| formula | symmetry | functional | remark | ΔH_f [eV per atom] |
|---|---|---|---|---|
| Y6Al2CrN3 | C2/m | DFT (r2SCAN) | not the ground state | -0.9 |
| Mg5Sr | #191 | PET-OMat-S (machine-learned potential) | - | 0.0 |
| Ba2O6TaTl | #225 | DFT-PBEsol | - | -2.5 |
| CoFe2Sn3 | #65 | DFT-PBEsol | - | -0.1 |
| CaMg2Pt4Y3 | #5 | PET-OMAD-S (machine-learned potential) | - | -1.0 |
| VW | #221 | PBEsol+SOC | - | -0.1 |
| Fr2NbSeI5 | I4mm | hybrid DFT (HSE06) | - | -1.2 |
| GeMoP | #129 | N12 | - | -0.3 |
| BaInPtSn2 | #44 | rev-vdW-DF2 | - | -0.6 |
| GeIn4O8 | #12 | DFT (r2SCAN) | - | -1.7 |
| BaFScSi | #129 | DFT (r2SCAN) | - | -1.9 |
| CaGa2Se4 (calcium selenogallate) | #111 | TM | - | -0.9 |
| MgSc2Se | #166 | MACE-MPA-0 (machine-learned potential) | - | -0.8 |
| MgGeSb2O8 | C2/m | vdW-DF2 | - | -1.7 |
| Hg5Mg2S7 | #160 | DFT (r2SCAN) | - | -0.6 |
| TiPtAu | P4/nmm | r²SCAN+SOC | - | -0.8 |
| AlTaO4 (aluminum tantalate) | #12 | BEEF-vdW | - | -3.0 |
| AlB2AsPSb | Cm | hybrid DFT (HSE06) | - | 0.0 |
| InLiTiZr | #99 | rSCAN | doubtful: it includes the strain energy of another functional's geometry | 0.0 |
| AgLaPt2Si2 | #164 | DFT (r2SCAN) | - | -0.8 |
| K2HfH6 | P-62m | MS2 | - | -0.4 |
| ZrSn3Se8 | P2/m | rVV10 | - | -0.5 |
| Mg2SSe2Zn | #44 | MACE-MPA-0 (machine-learned potential) | - | -1.1 |
| Ge2MoSi2Zr3 | #25 | PET-OMAD-S (machine-learned potential) | - | -0.5 |